Task: estimate the PW91 result for FeMn3La4Si4 (Pmm2, orthorhombic) (remark: doubtful: it includes the strain energy of another functional's geometry).
Answer: formation energy per atom -0.5 eV per atom

Task: estimate the vdW-DF-cx result for FeAu2ScO4 (C2/m, monoclinic) (remark: doubtful: it includes the strain energy of another functional's geometry).
Answer: formation energy per atom -1.7 eV per atom

Task: estimate the DFT-PBEsol result for SnSi3O8 (P3m1).
Answer: formation energy per atom -2.2 eV per atom

Task: estimate the DFT-PBEsol result for Mn4ZnO8 (R-3m, rhombohedral).
Answer: formation energy per atom -1.6 eV per atom

Task: estimate the DFT-PBEsol result for Mg2SiO4 (Fd-3m, cubic).
Answer: formation energy per atom -2.9 eV per atom
Measurements on it find a formation enthalpy of -512 kcal/mol, or -3.17 eV/atom (spinel, 298 K).

Task: estimate the PBE+D3(BJ) result for MgSiN2 (P3m1, trigonal).
Answer: formation energy per atom -0.9 eV per atom

Task: estimate the DFT-r2SCAN result for MoSSe (P6_3mc, hexagonal) (remark: doubtful: it includes the strain energy of another functional's geometry).
Answer: formation energy per atom -0.8 eV per atom

Q: What does MACE-MPA-0 (machine-learned potential) give for Si5C4Ge (R3m, rhombohedral) (remark: doubtful: it includes the strain energy of another functional's geometry)?
A: The formation energy per atom is 0.0 eV per atom.

Q: What does DFT-PBE give for Sn3Ni2Dy3 (Cmcm, orthorhombic)?
A: The formation energy per atom is -0.7 eV per atom.

Q: What does DFT (LDA) give for a sheet of MnPTe3?
A: The formation energy per atom is 0.1 eV per atom.

Q: What does PET-OMat-S+D3(BJ) (machine-learned potential) give for Ga3PAs2 (P6_3mc, hexagonal)?
A: The formation energy per atom is -0.3 eV per atom.

Task: estimate the PET-OMat-S (machine-learned potential) result for GaInNAs (R3m, rhombohedral).
Answer: formation energy per atom 0.0 eV per atom

Task: estimate the DFT-PBE result for BaMn2As2 (I4/mmm) (spins ferromagnetic).
Answer: formation energy per atom -0.6 eV per atom

Task: estimate the PW91 result for ZrMg2SiO6 (Pmm2, orthorhombic) (remark: doubtful: it includes the strain energy of another functional's geometry).
Answer: formation energy per atom -2.7 eV per atom

Q: What does MACE-MPA-0 (machine-learned potential) give for Si5C3Ge2 (R3m, rhombohedral)?
A: The formation energy per atom is 0.4 eV per atom.

Task: estimate the DFT (LDA) result for SiMoO5 (Amm2, orthorhombic) (remark: doubtful: it includes the strain energy of another functional's geometry).
Answer: formation energy per atom -2.4 eV per atom